| Compound | Space group | Case | Method | Remark | Result |
|---|---|---|---|---|---|
| ZrPtSi2 | Cmcm | (001) surface, 7.8 Å film | HISS | - | average DOS within approximately ±0.2 eV of the Fermi level 0.370 states/eV per atom |
| Mg3Y4Bi(10-10) | R-3m | film thickness 7.7 Å | WC | - | average DOS within approximately ±0.2 eV of the Fermi level 1.154 states/eV per atom |
| FeCoSi | - | (010)-cut slab, ~7 Å thick, outermost Co replaced by Zr | HSE06 | - | average DOS within approximately ±0.2 eV of the Fermi level 0.423 states/eV per atom; spin polarization P close to the Fermi level -25.66 %; largest local magnetic moment (spin contribution) 2.974 μ_B |
| MoPt2Ag(110) | P4/mmm | film thickness 3.9 Å | WC | doubtful | average DOS within approximately ±0.2 eV of the Fermi level 1.032 states/eV per atom |
| FePt2Au(11-20) | R-3m | film thickness 8.3 Å | r2SCAN | - | average DOS within approximately ±0.2 eV of the Fermi level 0.597 states/eV per atom; spin polarization P close to the Fermi level -53.72 %; largest local magnetic moment (spin contribution) 3.380 μ_B |
| ZrAu2(100) | I4/mmm | film thickness 3.5 Å | LDA | - | average DOS within approximately ±0.2 eV of the Fermi level 0.816 states/eV per atom |
| Sc2N | P63mc | (11-20) surface, 6.4 Å film | PBEsol | - | average DOS within approximately ±0.2 eV of the Fermi level 0.976 states/eV per atom |
| MgZrPd2(110) | Fm-3m | film thickness 4.6 Å | rVV10 | - | average DOS within approximately ±0.2 eV of the Fermi level 0.926 states/eV per atom |
| CsCl-type HfRu(110) | - | film thickness 9.1 Å | r2SCAN | - | average DOS within approximately ±0.2 eV of the Fermi level 0.567 states/eV per atom |
| Sc2Cu2Sn(110) | Cmmm | film thickness 11.8 Å | HISS | - | average DOS within approximately ±0.2 eV of the Fermi level 0.522 states/eV per atom |
| InGeTe3 | P2_1/m | - | LDA | - | average DOS within approximately ±0.2 eV of the Fermi level 0.391 states/eV per atom |
| Ni3Si | Pm-3m | (311) surface, 7.3 Å film | HSE06 | - | average DOS within approximately ±0.2 eV of the Fermi level 0.479 states/eV per atom |
| Hf5Mn4Ga | P4/mmm | (110) surface, 4.5 Å film | BLYP | - | average DOS within approximately ±0.2 eV of the Fermi level 1.192 states/eV per atom; spin polarization P close to the Fermi level -33.09 %; largest local magnetic moment (spin contribution) 2.470 μ_B |
| Mg5In6Ga(001) | Immm | film thickness 6.7 Å | PBEsol | - | average DOS within approximately ±0.2 eV of the Fermi level 0.611 states/eV per atom |
| Hf8Si | I4/mmm | - | LDA | - | average DOS within approximately ±0.2 eV of the Fermi level 0.912 states/eV per atom |
| MgLa2Pt2Al3(010) | Cm | film thickness 4.3 Å | HSE06 | - | average DOS within approximately ±0.2 eV of the Fermi level 0.601 states/eV per atom |
| PdNi4 | - | (110)-cut slab, roughly 8 Å in thickness, a {210} face of the cubic parent, outermost nickel substituted with cobalt | PBEsol | - | average DOS within approximately ±0.2 eV of the Fermi level 1.672 states/eV per atom; spin polarization P close to the Fermi level -76.15 %; largest local magnetic moment (spin contribution) 2.071 μ_B |
| Y6CoCu5(001) | Immm | film thickness 21.6 Å | LDA | - | average DOS within approximately ±0.2 eV of the Fermi level 0.809 states/eV per atom |
| Ni2Si | P4/nmm | - | r2SCAN+rVV10 | - | average DOS within approximately ±0.2 eV of the Fermi level 0.204 states/eV per atom |
| Ca3Pd2Sn3(010) | C2/m | film thickness 9.2 Å | BEEF-vdW | - | average DOS within approximately ±0.2 eV of the Fermi level 0.530 states/eV per atom |
| MgHf4Zr5(101) | P4/mmm | film thickness 9.3 Å | LDA | - | average DOS within approximately ±0.2 eV of the Fermi level 1.485 states/eV per atom |
| LaNiAl4Ge2 | R-3m | (10-10) surface, 5.9 Å film | PBEsol | - | average DOS within approximately ±0.2 eV of the Fermi level 0.527 states/eV per atom |
| PdZn8 | I4/mmm | (100) surface, 8.1 Å film | r2SCAN+SOC | doubtful | average DOS within approximately ±0.2 eV of the Fermi level 0.358 states/eV per atom |
| Ti2TaNbO8(010) | Immm | film thickness 9.9 Å | r2SCAN | - | average DOS within approximately ±0.2 eV of the Fermi level 0.181 states/eV per atom; spin polarization P close to the Fermi level 93.93 %; largest local magnetic moment (spin contribution) 0.713 μ_B |
| BaPt2In | P6_3/mmc | - | optPBE-vdW | doubtful | average DOS within approximately ±0.2 eV of the Fermi level 0.408 states/eV per atom |
| Nb3Ru(010) | Immm | film thickness 9.0 Å | HSE06 | - | average DOS within approximately ±0.2 eV of the Fermi level 0.648 states/eV per atom |
| Nb2Rh(101) | I4/mcm | film thickness 4.0 Å | HSE06 | - | average DOS within approximately ±0.2 eV of the Fermi level 0.793 states/eV per atom |
| NbMo4 | I4/m | (100) surface, 3.5 Å film | SCAN+rVV10 | - | average DOS within approximately ±0.2 eV of the Fermi level 0.981 states/eV per atom |
| Ba2TaS2Se2(100) | I4/mmm | film thickness 11.9 Å | HSEsol | - | average DOS within approximately ±0.2 eV of the Fermi level 0.303 states/eV per atom |
| PtPd8As2(110) | C2/m | film thickness 11.5 Å | PBEsol | - | average DOS within approximately ±0.2 eV of the Fermi level 0.663 states/eV per atom |
| hexagonal close-packed Sn | - | - | WC | - | average DOS within approximately ±0.2 eV of the Fermi level 0.511 states/eV per atom; avg. Fermi velocity vF 12.39 10⁵ m/s |
| PtNiZn3(001) | C2/c | film thickness 8.6 Å | r2SCAN | - | average DOS within approximately ±0.2 eV of the Fermi level 0.379 states/eV per atom |